Calculations on Mn₅Ge₄O₁₈ in P4̄2₁m, tetragonal with r2SCAN meta-GGA yield a compression modulus of 255 GPa. Calculations on a (112) slab of lutetium protactinium nitride LuPa₃N₄ in P4/nmm, tetragonal with DFT (PBEsol) yield a surface formation energy of 2.04 J/m^2. Calculations on AgF3 in P3221 with r2SCAN meta-GGA yield a shear modulus μ of 12 GPa and a Young's modulus (Y) of 31 GPa. Calculations on a (103) slab of calcium magnesium telluride CaMgTe₂ in I4̄2d, tetragonal with r2SCAN+rVV10 (remark: perhaps lowered by a distortion) yield a surface formation energy of 0.44 J/m^2. Calculations on a (102) slab of magnesium indium tin arsenide MgIn₂SnAs₄ in I4̄2m, tetragonal with r2SCAN+rVV10 yield a VBM depth below vacuum of 5.18 eV. Calculations on ScTi10Pt2B18 in Cmmm with r2SCAN meta-GGA yield a formation energy per atom of -1.10 eV per atom. With HSE06 hybrid DFT, we obtain for Sc₇O₆N₃ in P3̄1m, trigonal a computed smallest direct band-gap energy Eg,dir of 3.68 eV. With r2SCAN meta-GGA, we obtain for a neutral Sc vacancy in ScAlO3 perovskite in Pnma a net magnetic moment of the vacancy supercell relative to the pristine supercell of 3 Bohr magnetons. Calculations on LaSbS₃ in Pna2₁, orthorhombic with r2SCAN meta-GGA yield a crystal density of 4.62 g/cm3, a decomposition energy (negative if stable) of 22 meV atom⁻¹ and a cohesive energy of the solid of 4.44 eV per atom. Calculations on intermetallic Y₄Ni₁₁In₂₀ in C2/m, monoclinic with r2SCAN meta-GGA yield a magnetic moment per atom of 0.00 μB per atom. Calculations on a (001) slab of manganese palladium bromide Mn₂Pd₉Br in P4̄m2, tetragonal with r2SCAN meta-GGA yield a surface formation energy of 0.06 J/m^2. With r2SCAN meta-GGA, we obtain for MgZnSi₂N₄ in Pc, monoclinic a shear modulus μ of 120 GPa and a Young's modulus (Y) of 300 GPa.